Computed values

crystal  system  functional  remark  result
AlCl2I* → AlCl2* + I* on η2-CuAl(001) (Al/Cu-terminated, axis convention b < c < a)  -  optB88-vdW//rev-vdW-DF2  this method puts whole depositions too far uphill  ΔE of reaction with adsorbates at infinite separation 0.00 eV
reaction Ru(acac)(CO)* → Ru(acac)* + CO* on Al/Ru-terminated RuAl(110)  acac: acetylacetonate  optB88-vdW//rev-vdW-DF2  this method puts whole depositions too far uphill  ΔE of reaction with adsorbates at infinite separation -0.08 eV
amorphous LaAlO3  reaction Al-O + HF → Al-F + H-O of one molecule with one Al-O bond, at one 1.77 Å bond picked as typical, with the attacked Al bonded to 4 O, and the leaving O to 1 Al and 3 La at angles of 98°, 101° and 139° to the bond  rev-vdW-DF2 on r2SCAN+rVV10 geometries  the same calculation in r2SCAN+rVV10 missed its lab check on reaction energies; a learned potential made the glass; other bonds change too; the search is unsure in glasses with a metal; the molecule falls apart with no barrier; the attacked bond doesn't fully break; includes a lasting rearrangement of the glass  energy of reaction from the separated gas molecule and glass, negative when energetically favored -0.02 eV
CH2CH(CH2)O* + O* → CH2CH(CH)O* + OH* on Rh(100)  -  r2SCAN+rVV10//rev-vdW-DF2  not checked against measurements  ΔE of reaction with adsorbates at infinite separation 0.07 eV